When Mg on Hf's site next to Nb on Hf's site in monoclinic HfO2 (P21/c) (charge 0, spin 1/2, about C1 symmetry, nucleus: Hf with 7 O at 2.03 to 2.23 Å, 2.17 Å from the atom with the most spin) is calculated with PBEsol on HSE06 geometries (remark: this charge is never the stable one; the isotropic part lacks core polarization), the isotropic hyperfine coupling constant of ¹⁷⁷Hf is -15.1 MHz and the ¹⁷⁷Hf dipolar HFC A_dip (A∥ = A_iso + 2A_dip) is -0.51 MHz.